Within GGA-PBEsol, a neutral Ga vacancy (site 4 of 5) in Ba2InGa7 in P-4m2 (30-atom cell, from the pure elements) (remark: doubtful) is found to have a defect formation energy of 1.4 eV.